{"compound": "LaO₂", "space_group": "C2/m", "method": "r²SCAN", "remark": "without LO-TO splitting", "highest optical phonon frequency at Γ [cm-1]": 870}
{"compound": "RhPdCuAl", "space_group": "F-43m", "method": "SOGGA", "calculated band-gap energy [eV]": 0.00}
{"compound": "BaNiBiO6", "space_group": "P312", "system": "on the lattice of BaPtBiO6", "method": "r2SCAN+rVV10", "DOS within ~0.2 eV of EF [states/eV per atom]": 0.847, "spin polarization around the Fermi energy [%]": -98.11, "maximum site-projected spin moment [μ_B]": 0.141}
{"compound": "VMoP₂", "space_group": "Pmm2", "system": "3 + 3 superlattice", "method": "r²SCAN", "formation energy per atom [eV atom⁻¹]": -0.80}
{"compound": "TaNbWZn", "space_group": "I4/mmm", "method": "N12", "K0 [GPa]": 196}
{"compound": "MnFeNiGa", "space_group": "F-43m", "method": "GGA-PBEsol", "DOS within ~0.2 eV of EF [states/eV per atom]": 0.624, "average vF [10⁵ m/s]": 1.602, "spin polarization around the Fermi energy [%]": 83.79, "maximum site-projected spin moment [μ_B]": 2.722}
{"compound": "anatase HfO₂", "system": "at 12 GPa", "method": "r²SCAN", "calculated direct band gap [eV]": 5.369, "experiment": "HfO2 (phase not stated) at ambient pressure: smallest direct gap 5.9 eV"}
{"compound": "MgZnSiO₄", "space_group": "Cmc2₁", "method": "GGA-PBEsol", "low-frequency dielectric constant": 16.2}
{"compound": "NbVC", "space_group": "P2₁/m", "method": "HSE", "calculated band-gap energy [eV]": 0.00}
{"compound": "BaSrCa₂Bi₂O", "space_group": "I4mm", "method": "MS2", "calculated band-gap energy [eV]": 0.61}
{"compound": "MgZn3S3Te", "space_group": "P3m1", "method": "GGA-PBEsol", "calculated band-gap energy [eV]": 0.47}
{"compound": "Ge₅C", "space_group": "I-4m2", "method": "GGA-PBEsol", "DOS within ~0.2 eV of EF [states/eV per atom]": 0.114}
{"compound": "MgZr₂Rh", "space_group": "P4mm", "method": "HSE12s", "calculated band-gap energy [eV]": 0.00}
{"compound": "MoAs", "space_group": "P-6m2", "system": "on the lattice of MoP", "method": "MS2", "DOS within ~0.2 eV of EF [states/eV per atom]": 0.380, "average vF [10⁵ m/s]": 6.176}
{"compound": "TiSi₂C₃", "space_group": "P3m1", "system": "-2% uniaxial strain along [0001]", "method": "HSE", "calculated band-gap energy [eV]": 2.13}
{"compound": "BaRuP", "space_group": "P4/nmm", "method": "GAM", "calculated band-gap energy [eV]": 0.00}
{"compound": "Ag2SiSe3", "space_group": "P21/c", "method": "r²SCAN", "K0 [GPa]": 36}
{"compound": "CsCl-type TiCo", "system": "+2.25% shear strain between [001] and [110]", "method": "r2SCAN+rVV10", "DOS within ~0.2 eV of EF [states/eV per atom]": 0.598, "average vF [10⁵ m/s]": 4.209, "spin polarization around the Fermi energy [%]": 65.99, "maximum site-projected spin moment [μ_B]": 1.362, "strain energy [meV atom⁻¹]": 1.923, "shear stress component [GPa]": 2.102}
{"compound": "ScLaPt₂Al₂", "space_group": "P-3m1", "system": "at 4 GPa", "method": "BLYP", "DOS within ~0.2 eV of EF [states/eV per atom]": 0.741}
{"compound": "Mg2ZnN2", "space_group": "I4/mmm", "method": "r²SCAN", "remark": "without LO-TO splitting", "highest optical phonon frequency at Γ [cm-1]": 739}
{"compound": "FeCuN", "space_group": "P4/nmm", "system": "at 12 GPa", "method": "GGA-PBEsol", "remark": "without LO-TO splitting", "highest optical phonon frequency at Γ [cm-1]": 483}
{"compound": "Sr₂Ir₂GaSn", "space_group": "P4mm", "method": "MS2", "calculated band-gap energy [eV]": 0.00}
{"compound": "LiIrTe₂", "space_group": "R-3m", "method": "GGA-PBEsol", "calculated direct band gap [eV]": 0.780}
{"compound": "Mn₂P", "space_group": "P4/nmm", "method": "GGA-PBEsol", "remark": "not the ground state", "elastic stiffness c13 [GPa]": 99.29, "elastic stiffness c33 [GPa]": 344.8, "elastic stiffness c44 [GPa]": 102.4, "maximum site-projected spin moment [μ_B]": 2.151, "ν (Hill average)": 0.295, "experiment": "Mn2P (hexagonal, P-62m): ordered moment 0.02 μB (for Mn, 4.2 K, Mn I site)"}
{"compound": "MgZn₂P₂", "space_group": "P-3m1", "method": "r²SCAN", "V/N [Å3/atom]": 17.3}
{"compound": "Cd3TiRh4", "space_group": "P4/mmm", "method": "PET-OMat-S (machine-learned potential)", "formation energy per atom [eV atom⁻¹]": -0.31}
{"compound": "CdSn₄S₅", "space_group": "I4", "method": "r²SCAN", "remark": "doubtful: this method may have relaxed the cell to another structure than the given one", "calculated band-gap energy [eV]": 0.90}
{"compound": "Mn₂B", "space_group": "I4/mcm", "method": "BLYP", "DOS within ~0.2 eV of EF [states/eV per atom]": 0.954}
{"compound": "Ga₂AlAsN₂", "space_group": "P3m1", "method": "GGA-PBEsol", "V/N [Å3/atom]": 14.2}
{"compound": "LuCoH₆", "space_group": "R-3m", "system": "+0.75% biaxial strain in the (0001) plane", "method": "r²SCAN", "strain energy [meV atom⁻¹]": 0.548, "mean in-plane stress σ∥ (positive = tensile) [GPa]": 1.647}
{"compound": "Ga5AlP4As2", "space_group": "P3m1", "system": "-1% uniaxial strain along [11-20]", "method": "HSE", "mean transverse strain ε_trans [%]": 0.204}
{"compound": "Hf₂V₃Cr", "space_group": "R-3m", "method": "GGA-PBEsol", "elastic stiffness c33 [GPa]": 233.4, "elastic stiffness c44 [GPa]": 29.96, "ν (Hill average)": 0.405, "vL (polycrystal) [km s⁻¹]": 4.599, "shear sound speed (polycrystalline) [km s⁻¹]": 1.835, "Debye temperature derived from elastic moduli [K]": 249.1}